DFT results

anion-substituted WZ Al₀.₆₇Sc₀.₃₃N ([As] = 8.33% of anions), zero stress, one Al₃₂Sc₁₆N₄₄As₄ SQS supercell, best unconstrained minimum-energy path found for switching 48 f.u. by HSE06 on r²SCAN+rVV10 geometries (remark: not checked against measurements) -> ΔE_sw (switching barrier) 53.0 meV per formula unit
clean ruthenium (101̄0) surface, ordered monolayer of the carboxylic acid C13H26O2 (R-COOH → RCOO* + ½ H2, R = dodecyl), areal density 3.49 nm⁻², 2-molecule supercell by rev-vdW-DF2 (remark: this kind of calculation missed its lab check; such changes were mostly too negative) -> work function shift relative to the uncoated surface -1.23 eV
Pd_5 cluster on α-cristobalite SiO₂(101) (2.4 OSiMe3/nm², 2.4 OH/nm²), most favorable adsorption geometry found, cluster unreacted with the surface by r²SCAN+rVV10 (remark: this method missed its lab check; an atom lies within the surface; this method wrongly makes the bulk metal magnetic) -> formation energy per atom with respect to bulk metal 1.90 eV
protolytic ligand substitution of MoF₆(g) with CH₃C(O)OH(g) that produces Mo(CH₃C(O)O)F₅(g) and releases HF(g) by PW6B95-D3(BJ)//ωB97X-D3(BJ) (remark: the same calculation in ωB97M-V missed its lab check on activation energies) -> enthalpy of activation at 298 K (singlet pathway, from separated reactants) 28.2 kJ/mol
chlorine-modified wurtzite ZnO(101̄0) (formerly bare, O substituted by 2 Cl, 4.5 per nm²), recoil ejection of ZnCl from the surface, single trajectory, E_recoil = 9.182 eV, ZnCl with its bridging ligands kicked collectively along the outward normal, 1 Zn–O + 2 Zn–Cl + 1 Cl–Zn bonds to the surface, Zn depth 1.23 Å below the top atom, cell area 1.34 nm², 0 K, leaving fragment = kicked atoms + ligands still attached − any lost by r²SCAN molecular dynamics (remark: may be off, as the trajectory didn't conserve energy well) -> backward pull on the departing fragment at 13.92 fs 1.94 eV/Å, backward pull on the departing fragment at 25.36 fs 1.63 eV/Å, backward pull on the departing fragment at 39.53 fs 1.56 eV/Å, backward pull on the departing fragment at 54.44 fs 1.91 eV/Å, backward pull on the departing fragment at 70.87 fs 2.20 eV/Å, backward pull on the departing fragment at 88.06 fs 2.49 eV/Å
cubic diamond (C), carbon–carbon defect pair (Cᵢ–Cᵢ), charge 0, C1 symmetry, further mode above the host's phonon bands: the 8th highest of 8 calculated, largest on a C with 4 C as neighbours by r2SCAN (remark: the defect has a further local mode, which wasn't calculated) -> harmonic wavenumber ν̃ 1377 cm-1
O vacancy near the amorphous SiO₂/β-Ga₂O₃(2̄01) interface, 6.1 Å into the β-Ga2O3 from interface 2, at a site bonded to 4 Ga, Fermi level at the VBM of β-Ga2O3, against O2 molecules by HISS (remark: one site in one model; not checked against measurements) -> defect formation energy in charge state +1 1.51 eV, defect formation energy in charge state 0 4.81 eV
1L MoS₂ + 8.6 O nm⁻², recoil ejection of SO from the surface, whole SO group kicked along the outward surface normal, 2 S–O bonds to the surface, group's S atom 3.25 Å below the topmost atom, 1.40 nm² cell, 0 K by HSE06 on r²SCAN geometries (remark: not checked against measurements) -> energy to remove a neutral SO fragment to infinity without any relaxation 5.03 eV
iPrOH adsorbed on Si(111), with one Cl on each top Si atom, undissociated, 0.87 molecules/nm² by r²SCAN+rVV10 -> Bader net charge on the adsorbed molecule or its fragments 0.00 e, ΔE_vac on adsorption 0.18 eV
bixbyite Y₂O₃(111) fluorinated to 3.1 bridge-bonded F atoms nm⁻², O atom (in C2H3O2; bonded to C, and to Y of the surface) of reacted acetic acid (split into C2H3O2 (on Y) and H (on O)), 0.52 nm⁻² coverage by PBEsol ΔSCF on r²SCAN+rVV10 geometries (remark: its lab check passed, but had no case like this; other products may be lower) -> BE(O 1s) relative to E_vac of the surface prior to adsorption (single-line experimental calibration) 536.84 eV, E_B(O 1s) − E_B(substrate O 1s) 2.62 eV
ZrHfO₄ (Pc), magnesium–tantalum defect pair (Mg_Hf–Ta_Hf), atomically ordered alloy, global-minimum geometry for each charge state q by r2SCAN (remark: not checked against measurements) -> algebraically smallest eigenvalue of P_ij, the elastic dipole tensor, in the -1 charge state with E_F at the valence-band edge (positive if the crystal expands) -5.4 eV, intermediate principal value of the elastic dipole tensor (positive = expansive) for charge state -1, Fermi level at the VBM -1.1 eV, elastic dipole tensor, max. principal value (q = -1, E_F at VBM, > 0 for expansion) -0.2 eV
interstitial C at the (011) twin boundary in C54 TiSi2, one solute atom per 1.13 nm², with a the shortest axis and c the longest by PBEsol (remark: not checked against measurements; the fracture surfaces are metastable) -> Rice-Wang strengthening energy per solute atom (positive = strengthening, negative = embrittling), solute in its most stable site on either fracture surface -1.98 eV
Ir(111), with a quarter layer of O in fcc hollows (2×2), surface Ir atom (bonded to 9 Ir, and to N of the adsorbate; 1.1 Å below the adsorbate-free surface's top heavy atom) beside intact adsorbed HNEtMe, coverage 0.98 per nm² by r²SCAN ΔSCF on r²SCAN+rVV10 geometries (remark: its lab check passed, but had no case like this) -> Ir 4f7/2 binding energy (referenced to the Fermi level, calibrated to one measured line) 60.48 eV, E_B(Ir 4f7/2) − E_B(substrate Ir 4f7/2) -0.33 eV, initial-state contribution to the Ir 4f7/2 core-level shift relative to the substrate peak -0.44 eV, relaxation contribution to the Ir 4f7/2 chemical shift with respect to the substrate peak 0.11 eV
protolytic elimination of HF from NbCl₂F₃ + HCl to form NbCl₃F₂ in the gas phase by ωB97M-V//ωB97X-D3(BJ) (remark: this method missed its lab check on transition metals' reaction enthalpies) -> ΔH_r(T = 298 K) 30.1 kJ/mol, Gibbs free energy change for the reaction at 100 °C and 1 bar 34.9 kJ/mol, Gibbs free energy change for the reaction at 200 °C and 1 bar 36.2 kJ/mol, Gibbs free energy change for the reaction at 300 °C and 1 bar 37.5 kJ/mol, Gibbs free energy change for the reaction at 400 °C and 1 bar 38.7 kJ/mol
a-Ga-Zn-O (cation ratio Ga:Zn = 5:1), O atom (bonded to 2 Ga and 1 Zn; 2.84 Å from the defect) at an O vacancy (charge 0; the missing O was bonded to 3 Ga; nearest metals Ga at 1.5 Å, Ga at 1.6 Å, Ga at 2.3 Å, Ga at 3.4 Å and Ga at 3.4 Å) by r2SCAN (remark: such values missed their lab check; a learned potential made the glass) -> ¹⁷O NMR quadrupolar coupling parameter C_Q 5.07 MHz, electric field gradient asymmetry parameter 0.20
clean silver (111) surface, ordered monolayer of the carboxylic acid C12H24O2 (R-COOH → RCOO* + ½ H2, R = undecyl), areal density 5.56 nm⁻², 2-molecule supercell by rev-vdW-DF2 (remark: not checked against measurements) -> reaction energy per molecule relative to the uncoated surface and gas-phase molecules (negative = favorable) -1.12 eV, grafting energy per unit area from the vapour onto the ungrafted surface (negative = favourable) -6.2 eV/nm², work function of the unfunctionalized surface 4.77 eV